DFT results

The (1 0 0) surface of Bi2 Cs1 F7 in Cmmm (14.5 Å film) was studied in r2SCAN+SOC, where its theoretical band gap equals 3.0 eV.